MgCu2SiSSe3 [Cm, No. 8], (010) slab, film thickness 11.9 Å by r²SCAN → surface formation energy 0.6 J m⁻²
titanium vanadium silicide Ti2VSi6 [C222, No. 21] by PBEsol → formation energy per atom -0.6 eV/atom
Au4Sn2Bi3 intermetallic [C2/m, No. 12] by PET-OMat-S (machine-learned potential) (remark: doubtful: it relaxed to a cell whose proportions differ from the given one's by over 8%; without LO-TO splitting) → highest-frequency Γ mode without LO–TO splitting 133 1/cm
NiSeO3 [Pnma, No. 62], neutral selenium vacancy (V_Se), cell size N_atoms = 40 by HSE06 (remark: not the ground state) → average outward displacement of the defect's nearest neighbors 0.062 Å, largest displacement of a host atom 0.317 Å
actinium zinc vanadium nitride AcZn2VN4 [I-42m, No. 121], (100) slab, film thickness 13.4 Å by SevenNet-0 (machine-learned potential) → surface formation energy 0.9 J m⁻²
Mg2Pd3Sn2 [R3m], (11-20) surface, 6.7 Å film by PET-OMat-S (machine-learned potential) → surface formation energy 0.8 J m⁻²
WMoSeTe3, nanosheet by r²SCAN (remark: doubtful) → VBM depth below vacuum 5.2 eV
SnBGe10 [P1, No. 1], near configuration by r²SCAN+rVV10 (remark: doubtful: it includes the strain energy of another functional's geometry) → E(pair) − E(isolated defects) 0.192 eV